DFT results

crystal  symmetry  case  theory  remark  result
β-Ga2O3  -  oxygen-site nitrogen neighboring a missing gallium atom  HSE06  N_O–v_Ga can rearrange into a lower defect; the host may rearrange around v_Ga(-2); v_Ga can rearrange into a lower defect  pairing energy for Fermi energy at mid-gap (energy cost of separating the pair) 3.50 eV
spinel MnSc2Se4  -  (111) slab, terminated by a half-occupied layer of Sc over Mn, from the bulk band edges  HSE06  -  electron affinity 3.7 eV
BiCrO4F  C2/m  (110) slab, terminated by a half-occupied layer of O over a half-occupied layer of O and Cr, from the bulk band edges  r2SCAN  -  E_vac − E_VBM 8.5 eV
LaPd2GaSb  P4/nmm  chemically disordered alloy  r2SCAN  -  mean nearest-neighbour Pd–Ga distance 2.54 angstrom; mean nearest-neighbour Pd–Sb distance 2.69 angstrom
GaBi  P4/nmm  -  r2SCAN+rVV10  -  E_f 0.1 eV per atom
Bi2CoO3(SO4)  Pbcm  (010) slab, terminated by a half-occupied layer of O over Co, from the bulk band edges  HSE06  -  E_vac − E_VBM 7.4 eV
ordered Mg0.5Zn0.5Ir2Ga  P4/mmm  (001) slab, terminated by a half-occupied layer of MgGa over 2 Ir  r2SCAN  -  direction-averaged surface stress (tensile positive) 2.7 N/m
Sc7Cl12  R3  (10-10) slab, terminated by Cl over Cl, Cl, Sc (out of ScCl), Cl, Sc, Cl, ScCl and Sc and, on the other side, terminated by Cl over Cl, Cl (out of ScCl), Sc, Cl, Sc, Cl, Cl, Sc and Sc  r2SCAN  -  averaged surface energy E_surf 0.22 J m⁻²; isotropic part of the mean tensile surface stress -0.1 N/m
monoclinic PdBi2  -  (010) slab, terminated by PdBi2 over PdBi2  r2SCAN  -  work function Φ 4.3 eV
NaCdAs  Pnma  arsenic-site oxygen, under the most favorable growth conditions for the defect  r2SCAN with HSE06 band edges  -  formation energy E_f of the defect with charge +1 for a Fermi level at the top of the valence band 1.31 eV; formation energy E_f of the defect with charge 0 for a Fermi level at the top of the valence band 1.55 eV
β-InSe  P63/mmc  Sb on Se's site  r2SCAN+rVV10 with HSE06 band edges  -  (0/-) defect level above the top of the valence band 0.34 eV; (0/-) defect level below the bottom of the conduction band 0.86 eV
baddeleyite-type HfO2  -  hafnium-site calcium neighboring a copper interstitial  PBE0  -  (2+/+) defect level above the top of the valence band 0.69 eV; (+/0) defect level above the top of the valence band 1.46 eV; (0/-) defect level above the top of the valence band 3.42 eV; (-/3-) defect level above the top of the valence band 5.58 eV
TlIn3S5  C2/m  (010) slab, terminated by TlIn3S5 over TlIn3S5  r2SCAN  -  surface energy per unit area 0.5 J m⁻²
InGaZnO4  P2/m  zinc-site magnesium neighboring indium-site tungsten, compositionally ordered alloy  HSE06  Mg_Zn–W_In(+3) may not be converged  net magnetic moment of the defect with charge +3 0 μ_B
A-type La2O3  -  oxygen-site nitrogen neighboring a missing lanthanum atom  r2SCAN  -  pairing energy for (N_O-v_La)′′′ from N_O^× + v_La′′′ (energy cost of separating the pair) 0.08 eV; pairing energy for (N_O-v_La)′′′′ from N_O′ + v_La′′′ (energy cost of separating the pair) -0.66 eV
YSc3O6  Ia-3  (110) slab, terminated by O over ScO, O and 2 Y, from the bulk band edges  HSE06  -  E_vac − E_VBM 5.9 eV
YGaF6  Fm-3m  (110) surface, ending in 2 F over YGaF2, from the bulk band edges  r2SCAN  -  E_vac − E_VBM 10.7 eV
BeTe0.369Se0.631  F-43m  chemically disordered alloy  HSE06  -  computed E_g^SOC 2.75 eV; computed bowing constant of the band gap 1.01 eV; bowing parameter with spin-orbit coupling 1.06 eV
Sc3Ni2Si4  Pnma  (100) slab, terminated by a half-occupied layer of Sc over Sc  r2SCAN  -  vertical relaxation of surface scandium (negative towards the centre of the slab) -0.07 angstrom
Sn3S2Cl2  C2/m  -  HSE06  -  computed monolayer band gap 2.59 eV
ordered In0.75Ga0.25N  Cm  (001) slab, terminated by a half-occupied layer of In over N, from the bulk band edges  HSE06  -  electron affinity 4.3 eV
TiGeO4  P21/c  hydrogen interstitial  r2SCAN with HSE06 band edges  further charges may be stable  luminescence band width at room temperature for capture of a hole by the defect with charge 0 0.58 eV
GaSnBiTe  R3m  -  r2SCAN+rVV10  -  geometric thickness of one layer (without vdW radii) 5.22 angstrom; strain ε of the layer when freed from the bulk -0.5 %; interlayer spacing in the crystal 8.51 angstrom; shortest interlayer contact 4.12 angstrom
SrTi4O8  P-1  neutral missing oxygen atom, Wyckoff position 2i (0.32, 0.19, 0.33), O-rich limit  r2SCAN+U  -  change in net magnetic moment 0.0 μ_B